MnAl2Sb2(PO4)6 [R-3] by r2SCAN+U -> site moments (Mn) 4.43 μB
Ca2Ni2Ge3 [#63] by r²SCAN -> mean Bader basin volume (Ca) 12.9 Å³, mean Bader basin volume (Ni) 15.4 Å³, mean Bader basin volume (Ge) 22.8 Å³
BaLa2O4 [#15] by r²SCAN -> volume 19.9 Å³/atom
BiPtTe [#31] by r2SCAN+rVV10 -> colour CIELAB (L*) 78, colour CIELAB (a*) 3, colour CIELAB (b*) -2, colour CIELAB (C*) 4
Lu2RuRh [#225] by r²SCAN -> absorption of a small sphere in water (400 to 700 nm) 24 μm²/μm³, absorption of a small sphere in water (700 to 1350 nm) 6.4 μm²/μm³
NaCrGeSe3 [#11] by r2SCAN+rVV10 -> hole mass (along b) 0.44 m_e, hole mass (at 3° from c) 0.71 m_e, hole mass (at 3° from the normal to the bc plane) 2.5 m_e
CsThSe2 [#194] by r2SCAN+rVV10 -> energy of formation -1.78 eV/atom
Sn6SiO8 [#186] by r²SCAN -> field gradient Vzz (Si) -0.21 ×10²¹ V/m², field gradient's asymmetry (Si) 0.00